[DFT (r2SCAN)] MnFe(111) surface in Pmma, no. 51 (remark: perhaps lowered by a distortion): γ_surf = 1.68 J m-2
[DFT (r2SCAN)] V9Hg2B16(0001) surface in R-3m, no. 166: γ_surf = 0.57 J m-2
[r2SCAN+D4] BiCu2AsS4(100) surface in Pmn21, no. 31: γ_surf = 0.40 J m-2
[DFT (r2SCAN)] LaOs2B2(110) surface in Fddd, no. 70: γ_surf = 1.86 J m-2
[DFT (r2SCAN)] chalcopyrite CdSiAs2(101) surface in I-42d, no. 122: γ_surf = 0.77 J m-2
[DFT (r2SCAN)] Ag4GaTa3O12(01-12) surface in R-3, no. 148: γ_surf = 1.00 J m-2
[DFT (r2SCAN)] Pd4AuHg3(001) surface in P4/mmm, no. 123: γ_surf = 1.18 J m-2
[DFT (r2SCAN)] CuAgAu2 in P4/mmm, (001) surface: γ_surf = 1.07 J m-2
[DFT (r2SCAN)] Zr5Ge2(42-1) surface in C2/c, no. 15: γ_surf = 1.76 J m-2
[DFT (r2SCAN)] Mg3NiGa3(113) surface in C2/m, no. 12, NM calculation: γ_surf = 0.95 J m-2
[r2SCAN+rVV10] MgRh3B(100) surface in Pm-3m, no. 221: γ_surf = 2.25 J m-2
[DFT (r2SCAN)] LiPt4Sn7 in P-43m, (221) surface: γ_surf = 0.74 J m-2
[r2SCAN+rVV10] Rh2Bi in P63/mmc, (10-10) surface (remark: perhaps lowered by a distortion): γ_surf = 1.28 J m-2
[DFT (r2SCAN)] Ti3Cu2Ag in P4/nmm, (001) surface: γ_surf = 0.96 J m-2
[DFT (r2SCAN)] Zr3Re5Os(10-11) surface in R-3, no. 148: γ_surf = 3.06 J m-2
[r2SCAN+rVV10] K2PtTe3(10-1) surface in C2/m, no. 12: γ_surf = 0.26 J m-2
[DFT (r2SCAN)] CaMgAl2Si2N6(110) surface in P1, no. 1 (remark: may be polar): γ_surf = 1.97 J m-2
[DFT (r2SCAN)] TiNb2Co2NiSi3(031) surface in Pnma, no. 62, NM calculation: γ_surf = 3.04 J m-2
[DFT (r2SCAN)] LaLuO3(11-20) surface in R-3, no. 148: γ_surf = 0.99 J m-2
[r2SCAN+rVV10] RuOsTe4(110) surface in P212121, no. 19: γ_surf = 1.42 J m-2
[DFT (r2SCAN)] La4PdGa12(510) surface in Im-3m, no. 229: γ_surf = 1.02 J m-2
[DFT (r2SCAN)] Ba2Pa2O7(111) surface in Fd-3m, no. 227 (remark: may be polar): γ_surf = 1.05 J m-2
[DFT (r2SCAN)] Nb3Te4(21-30) surface in P63/m, no. 176: γ_surf = 0.59 J m-2
[r2SCAN+D4] hexagonal Sb2Te in P-3m1, (0001) surface: γ_surf = 0.17 J m-2
[DFT (r2SCAN)] GeSi3O8 in Cc, (001) surface (remark: may be polar): γ_surf = 1.79 J m-2
[r2SCAN+rVV10] SnGe2S6(010) surface in Fdd2, no. 43 (remark: perhaps lowered by a distortion): γ_surf = 0.38 J m-2
[DFT (r2SCAN)] V4Zn2C3(0001) surface in P-3m1, no. 164: γ_surf = 0.86 J m-2
[DFT (r2SCAN)] Nb2AlSiAs2 in P-4m2, (001) surface: γ_surf = 0.86 J m-2
[DFT (r2SCAN)] Ba2SrB2N4(100) surface in Fd-3m, no. 227: γ_surf = 0.92 J m-2
[DFT (r2SCAN)] Cs3GdSc2O6 in C2/m, (001) surface (remark: may be polar): γ_surf = 1.81 J m-2
[DFT (r2SCAN)] LiIr3Ge2 in Pnma, (001) surface: γ_surf = 1.51 J m-2
[DFT (r2SCAN)] Ta3Au(01-12) surface in R-3m, no. 166: γ_surf = 2.35 J m-2